According to transition-state theory on r²SCAN+rVV10, the reaction CoCp2 → Co(C5H5)* + C5H5* (CoCp2 = bis(cyclopentadienyl)cobalt) on amorphous HfO2 with 6.7 OH per nm² (1.19 nm² cell, gas at 10 Pa) (remark: this method missed its lab check on sticking probabilities; a lower path may exist; a spin crossing wasn't calculated; a structure isn't fully relaxed; its electronic state is in doubt; one patch of a glass that a learned potential made; the path was followed in a higher electronic state; the product can fall back, so it assumes a further step that takes 1 s; the saddle covers only part of the step; with estimated vibrations) has a log10 of the site-normalised net rate (s⁻¹) at 150 °C, parallel reactions not considered of -15.2, a log10 of the site-normalised net rate (s⁻¹) at 250 °C, parallel reactions not considered of -14.9, a log10 of the site-normalised net rate (s⁻¹) at 350 °C, parallel reactions not considered of -14.7 and a log10 of the site-normalised net rate (s⁻¹) at 450 °C, parallel reactions not considered of -14.5.